1. tetragonal intermetallic Ti<sub>3</sub>In (I4/mmm, #139): r2SCAN meta-GGA magnetic moment 0.00 μB per atom
2. Fm-3m CaS (100) on C2/c Ba<sub>2</sub>ZnO<sub>3</sub> (001): r²SCAN+rVV10 with HSE06 band edges valence band offset of the film with respect to the substrate 0.523 eV, conduction band offset of the film with respect to the substrate -0.551 eV
3. In<sub>0.5</sub>Ga<sub>0.5</sub>As<sub>0.5625</sub>P<sub>0.4375</sub>/In<sub>x</sub>Ga<sub>1−x</sub>P (x = 0.5) heterojunction, strained to GaAs (001): HSE06+SOC conduction band offset of the second layer with respect to the first layer 0.288 eV, valence band offset of the first layer with respect to the second layer 0.390 eV, computed band gap of the first layer 1.26 eV, computed band gap of the second layer 1.94 eV
4. P-3m1 PdTe<sub>2</sub> (0001) on R-3c GaF<sub>3</sub> (01-12): r²SCAN+rVV10 shortest interfacial contact distance 2.95 Å, potential step due to the interface dipole -0.939 eV
5. orthorhombic In<sub>2</sub>BrCl (Pmc2<sub>1</sub>, #26): r²SCAN+rVV10 magnetic moment 0.00 μB per atom
6. monoclinic SrSi<sub>4</sub>N<sub>6</sub> (Cm, #8): r2SCAN meta-GGA theoretical density 3.65 g cm⁻³, cohesive energy per atom 5.80 eV/atom
7. Ia-3 In2O3(100) on P3221 SiO2(01-11): r²SCAN+rVV10 shortest interfacial contact distance 1.58 Å
8. Fddd SrN<sub>6</sub> (001) on F-43m SiGe (110): r²SCAN+rVV10 interfacial work of separation 0.782 J/m2, shortest interfacial contact distance 1.77 Å, potential step due to the interface dipole -0.277 eV
9. In<sub>x</sub>Ga<sub>1−x</sub>As (x = 0.9375)/Al<sub>x</sub>Ga<sub>1−x</sub>Sb (x = 0.25) heterojunction, strained to InAs (001): HSE06+SOC conduction band offset of the second layer with respect to the first layer 1.11 eV, valence band offset of the first layer with respect to the second layer -0.493 eV, computed band gap of the first layer 0.277 eV, computed band gap of the second layer 0.898 eV
10. Cu on an AlSb (001) substrate: r2SCAN meta-GGA areal energy density of the interface 0.825 J/m2
11. C2/m Ni<sub>3</sub>Sn<sub>4</sub> (100) deposited on Fm-3m CaS (100), fit 2: r²SCAN+rVV10 with HSE06 band edges (remark: this method failed a lab check: a barrier's change between two metals on one substrate) n-type barrier height 1.20 eV, p-type barrier height 2.19 eV
12. monoclinic thallium strontium yttrium oxide (Tl<sub>3</sub>Sr<sub>2</sub>YO<sub>8</sub>) (P2<sub>1</sub>/m, #11): HSE06 hybrid DFT computed minimum vertical gap between the valence and conduction bands 2.09 eV